First-principles data

- h-BN (space group P63/mmc), Si on B's site next to a vacancy of N, at the measured lattice, charge -1, spin 1/2, about C2 symmetry, nucleus: B with 3 N at 1.40 to 1.44 Å, 4.13 Å from the atom with the most spin, mean of 2 alike: HSE06 (remark: in a test radical the isotropic part was over 25% off the all-electron value) principal ¹¹B hyperfine coupling constant of smallest magnitude 1.91 MHz, boron-11 HFC principal value (second largest in magnitude) 2.38 MHz, ¹¹B principal hyperfine component Azz (largest in magnitude) 4.72 MHz, core polarisation term of the ¹¹B isotropic HFCC -0.63 MHz